Calculated properties

With r²SCAN ΔSCF on r²SCAN+rVV10 geometries, we obtain for a C atom (in a molecule with no bond to the surface; bonded to H, C and N; one of 2 alike) of intact adsorbed imidazole on amorphous SiO2 with 4.1 OH groups/nm² (coverage 0.69 × 10¹⁴ cm⁻²) (remark: not checked against measurements; one small patch, and a learned potential made the glass; the surface is metastable, as it has a lower form) a core-level C 1s binding-energy shift (relative to C bonded to H, C and N in gaseous imidazole, 1.37 and 1.37 Å from its heavy neighbours) of -0.06 eV, an initial-state part of the C 1s shift (relative to C bonded to H, C and N in gaseous imidazole, 1.37 and 1.37 Å from its heavy neighbours) of 0.72 eV and a final-state (screening) part of the C 1s shift (relative to C bonded to H, C and N in gaseous imidazole, 1.37 and 1.37 Å from its heavy neighbours) of -0.78 eV.